DFT results

am-HfO2 with a surface OH concentration of 6.7 per nm², surface O atom (bonded to Hf, and to W of the adsorbate; 1.1 Å below the adsorbate-free surface's top heavy atom) beside intact adsorbed WCl6, adsorbed at a surface density of 0.84 × 10¹⁴ per cm² / r2SCAN+rVV10 (remark: one small patch, and a learned potential made the glass; at best metastable, as a reacted form is lower; a bond of the surface opens) / bond length O-Hf: 2.13 Å / bond length O-W (to the adsorbate): 1.78 Å